ωB97M-V//ωB97X-D3(BJ) predicts that gaseous SrS (name: strontium monosulfide) has a Sr 5s share of the extra electron's orbital in the relaxed anion of 64 %, a S 3p share of the extra electron's orbital in the relaxed anion of 10 %, a share of the extra electron's orbital in the relaxed anion that lies outside the free atoms' occupied shells of 24 % and a root-mean-square radius of the extra electron's orbital in the relaxed anion of 3.2 Å.
ωB97M-V//ωB97X-D3(BJ) gives gaseous SrF2 (name: strontium difluoride) a Sr 5s share of the extra electron's orbital in the relaxed anion of 62 %, a share of the extra electron's orbital in the relaxed anion that lies outside the free atoms' occupied shells of 36 % and a root-mean-square radius of the extra electron's orbital in the relaxed anion of 3.3 Å.
ωB97M-V//ωB97X-D3(BJ) gives gaseous SrH (name: strontium monohydride) a Sr 5s share of the extra electron's orbital in the relaxed anion of 70 %, a H 1s share of the extra electron's orbital in the relaxed anion of 13 %, a share of the extra electron's orbital in the relaxed anion that lies outside the free atoms' occupied shells of 18 % and a root-mean-square radius of the extra electron's orbital in the relaxed anion of 3.1 Å.
ωB97M-V//ωB97X-D3(BJ) predicts that gaseous SrF (name: strontium monofluoride) has a Sr 5s share of the extra electron's orbital in the relaxed anion of 86 %, a share of the extra electron's orbital in the relaxed anion that lies outside the free atoms' occupied shells of 13 % and a root-mean-square radius of the extra electron's orbital in the relaxed anion of 3.1 Å.